compound & symmetry & method & Drude plasma energy ħΩ_p [eV] & RMS Fermi velocity [×10⁵ m/s] & ρ$_0$ × λ [×10⁻¹⁶ Ω m²] & lowest free-carrier plasma energy [eV] & maximum plasma energy ħω_p [eV] & resistivity–mean free path product along the best axis [×10⁻¹⁶ Ω m²] \\
\hline
SnBiSe & R3m & r²SCAN+rVV10 & 1.06 & 3.39 & 165 & 1.05 & 1.08 & 155 \\
Ag$_2$Ni$_3$Ba & P6/mmm & r2SCAN & 3.26 & 2.89 & 17.8 & 2.91 & 3.86 & 13.6 \\